Task: estimate the transition-state theory on r2SCAN+rVV10 result for the reaction Si-O + HCl → Si-Cl + H-O of one molecule with one Si-O bond in amorphous SiO_x (x = 1.75) in a supercell of composition Si₄₀O₇₀ (at one 1.62 Å bond picked as typical, with the attacked Si bonded to 4 O, and the leaving O to 2 Si at an angle of 127° to the bond) (remark: not checked against measurements; the glass is a bond-switching model; rough, as the saddle's unstable mode wasn't resolved; no tunnelling or back reaction).
Answer: log10 of the prefactor in s⁻¹ (including the zero-point term, 900 °C) 11.0

Task: estimate the transition-state theory on r2SCAN+rVV10 result for the reaction Si-N + HBr → Si-Br + H-N of one molecule with one Si-N bond in amorphous Hf2Si2O5N2 (at one 1.75 Å bond picked for a low transition state and as typical, with the attacked Si bonded to 2 O and 2 N, and the leaving N to 3 Si at angles of 110° and 120° to the bond) (remark: not checked against measurements; a learned potential made the glass; other bonds change too; includes the molecule's move from another atom, where it may react more easily; the attacked bond doesn't fully break; a higher saddle may lie on the way; no tunnelling or back reaction).
Answer: log10 of the prefactor in s⁻¹ (including the zero-point term, 25 °C) 14.0, log10 of the prefactor in s⁻¹ (including the zero-point term, 400 °C) 13.3 and log10 of the prefactor in s⁻¹ (including the zero-point term, 900 °C) 13.1